crystal & case & theory & remark & result \\
\hline
α-cristobalite SiO2(101) with 4.9 single silanols per nm² & reaction O-Cu(hfac)* + H2 → O-CuH* + Hhfac (co-reactant's ligand exchange; following O-H* + Cu(hfac)2 → O-Cu(hfac)* + Hhfac; the grafted Cu is bonded to one O of the surface), 1.63 nm² cell & transition-state theory on HSE06-D3(BJ)//r2SCAN+rVV10 & r2SCAN+rVV10 missed its lab check on barriers; the products lie above the transition state & log10 of the rate of crossing the barrier in s⁻¹ (from the gas at 1 Torr, per free site, 100 °C) -8.9; log10 of the rate of crossing the barrier in s⁻¹ (from the gas at 1 Torr, per free site, 200 °C) -6.2; log10 of the rate of crossing the barrier in s⁻¹ (from the gas at 1 Torr, per free site, 300 °C) -4.5; log10 of the rate of crossing the barrier in s⁻¹ (from the gas at 1 Torr, per free site, 400 °C) -3.2; log10 of the rate constant of crossing the barrier in s⁻¹ (from the adsorbed state, 100 °C) -3.5; log10 of the rate constant of crossing the barrier in s⁻¹ (from the adsorbed state, 200 °C) -0.4 \\
Cl-Si(100) surface (2×1, 1 Cl on each dimer atom) & etch step ClF3(g) → ClF (near the surface, with no covalent bond to it) + F (held as an anion, near the surface but with no covalent bond to it) + F (on the site's own Si), with the surface's Si-Si parted (the first reaction of ClF3 near the Si-Si dimer bond of (*Si)2(*SiCl)SiCl), periodic slab with a lateral area of 1.18 nm² & transition-state theory on HSE06-D3(BJ)//r2SCAN+rVV10 & r2SCAN+rVV10 missed its lab check on barriers; a spin crossing wasn't calculated; another bond may react more easily; the path was followed in a higher electronic state & log10 of the rate of crossing the barrier in s⁻¹ (from the gas at 1 Torr, per free site, 25 °C) -4.9; log10 of the rate of crossing the barrier in s⁻¹ (from the gas at 1 Torr, per free site, 250 °C) -2.1; log10 of the rate of crossing the barrier in s⁻¹ (from the gas at 1 Torr, per free site, 600 °C) -0.5 \\
H-terminated Ge(111) & reaction GeH4(g) + H* → GeH3* + H2(g) (exchange with a surface group; the molecule's Ge atom gives one of its own H atoms to the leaving group, and takes the surface's) at a surface Ge atom, 1.25 nm² slab cell & transition-state theory on RPBE//r2SCAN+rVV10 & not checked against measurements & log10 of the rate of crossing the barrier in s⁻¹ (from the gas at 1 Torr, per free site, 300 °C) -13.1; log10 of the rate of crossing the barrier in s⁻¹ (from the gas at 1 Torr, per free site, 400 °C) -10.4; log10 of the rate of crossing the barrier in s⁻¹ (from the gas at 1 Torr, per free site, 500 °C) -8.3 \\